1. monoclinic BiK₂O₃ (C2/m): r2SCAN meta-GGA Bi–O nearest-neighbor distance 2.28 angstrom, K–O nearest-neighbor distance 2.60 angstrom